Computed values

Q: What does r2SCAN+rVV10 give for the reaction Si-CH3 + NH3 → Si-NH2 + CH4 of one molecule with one Si-CH3 bond in methylated silica glass (SiCOH) with three Si atoms for every two methyl groups (simulation cell Si27C18O45H54) (at one 1.83 Å bond picked for a low transition state, with the attacked Si bonded to 3 O and 1 C, and the leaving C to 3 H and 1 Si at angles of 110°, 110° and 112° to the bond) (remark: this method missed its lab check on reaction energies; the glass is a bond-switching model)?
A: The Gibbs free energy of reaction at 25 °C with the byproduct released to the gas phase and each gas at 1 bar is -0.72 eV, the Gibbs free energy of reaction at 400 °C with the byproduct released to the gas phase and each gas at 1 bar is -0.69 eV and the Gibbs free energy of reaction at 900 °C with the byproduct released to the gas phase and each gas at 1 bar is -0.65 eV.